At the r2SCAN on HSE06 geometries level, Al_Si-B_Si in alpha-quartz SiO2 in #154 (charge -1, spin 1/2, about C1 symmetry, nucleus: O with 1 B at 1.53 Å and 1 Al at 1.84 Å, with the most spin) (remark: HSE06, which gave the structure, may spread the hole too far; in a test radical the isotropic part was over 25% off the all-electron value) shows an isotropic ¹⁷O hyperfine coupling a of -97.8 MHz and an axial ¹⁷O hyperfine coupling b (A∥ = a + 2b) of -120 MHz.